Computed values

Task: estimate the r2SCAN result for Gd2RuPd (space group P4/mmm).
Answer: maximum local magnetic moment 7.10 μB, Js 1.96 T, absolute DOS spin polarization at EF 13 % and energetic preference for ferromagnetism over the lowest-lying alternative ordering 8 meV per magnetic atom

Q: What does r2SCAN+rVV10 give for AgLuTe2 (space group P-42_1m)?
A: The formation enthalpy is -1.00 eV/atom.